Crystal	Space group	System	Theory	Remark	Surface formation energy [J m-2]
chalcopyrite copper gallium diselenide	-	(110) surface plane, d_slab = 8.0 Å	CHGNet 0.3.0 (machine-learned potential)	-	0.2
GaAlSb2	P3m1	(11-20) surface plane, d_slab = 4.4 Å	GGA-PBEsol	doubtful: it includes the strain energy of another functional's geometry	0.5
InScO3	C2/m	(100) surface plane, d_slab = 5.7 Å	GGA-PBEsol	-	1.0
CoCuGe2	Pmn21	(100) surface plane, d_slab = 5.2 Å	vdW-DF2	doubtful: it includes the strain energy of another functional's geometry	1.0
Al4PAsSb2	Cm	(010) surface, 4.1 Å film	MACE-MPA-0 (machine-learned potential)	-	0.5
RhNiAs	P4/nmm	(100) surface plane, d_slab = 8.9 Å	MACE-MPA-0 (machine-learned potential)	-	1.3
LaIrSi3	I4mm	(100) surface, 8.5 Å film	r²SCAN	doubtful: it includes the strain energy of another functional's geometry	1.3
TaNbP2	Imm2	(100) surface plane, d_slab = 10.0 Å	PET-OMat-S (machine-learned potential)	-	2.6